[DFT-PBE] In [Im-3m]: Hill Young's modulus EH = 7.96 GPa, ν (Hill average) = 0.458; vs measured: In (A6 (tetragonal), I4/mmm): Poisson's ratio = 0.455; In (face-centered tetragonal, I4/mmm): Young's modulus = 11 GPa (298 K)
[DFT-PBEsol] Sn2GeSiO8 [I-4] (remark: doubtful): Hill Young's modulus EH = 157.2 GPa, directionally averaged hole effective mass (harmonic mean) = 8.840 m_e
[DFT-PBEsol] Ba2ZrPbO6 [I4/m] (remark: doubtful: the cell is unstable against strain in DFT): Hill Young's modulus EH = 82.43 GPa, ν (Hill average) = 0.403
[SCAN] CsI [Fm-3m]: Hill Young's modulus EH = 12.21 GPa, elastic tensor component C11 = 25.18 GPa; vs measured: CsI (Pm-3m): Young's modulus = 18 GPa
[DFT (r2SCAN)] Rh2P [Fm-3m], on the lattice of Rh2As (remark: doubtful): Hill Young's modulus EH = 152.8 GPa
[SCAN] NaI [Fm-3m]: Hill Young's modulus EH = 25.53 GPa, elastic tensor component C11 = 40.08 GPa; vs measured: Young's modulus = 22 GPa, C11 = 30.25 GPa (NaCl structure, single crystal, 298 K, adiabatic, ultrasonic)